ωB97M-V/SMD//B3LYP-D4 predicts that B-O bond cleavage in B(OH)2-OSi(OH)3 (a borosilicate glass cluster model) by HF with H3O⁺ in aqueous solution (3 further explicit waters, etchant at 1 mol/L, its parts already together, associative path) (remark: this method missed its lab check; in ωB97M-V/SMD it lies below a neighboring minimum, so is no barrier from that side) has a ΔG of TS2 vs. separated reactants (H transfer, 25 °C) of 10.0 kJ/mol.

G0W0 from r²SCAN + r²SCAN relaxation energies predicts that Fe on Si's site in 3C-SiC in F-43m (remark: less sure for a partly filled d or f shell; not converged with the cell's size; not checked against measurements) has a trap level Et − Ev (+/0) of 1.02 eV.

DD-RSH-CAM predicts that Al on Si's site in Si2CN4 in Aea2 (remark: a lower state may be missing; a further charge may be stable; this method missed its lab check) has a most positive stable charge state of 1 e and a lowest stable defect charge state of -1 e.

r2SCAN gives the asymmetric 43.1° grain boundary (3 -15 5)/(13 -9 3) (Σ37) in CsCl-type NiAl an excess volume per unit area of 0.41 Å, a nearest-neighbor Al-Al distance (shortest) of 2.59 Å, a shortest Al–Ni interatomic distance of 2.30 Å and a nearest-neighbor Ni-Ni distance (shortest) of 2.26 Å.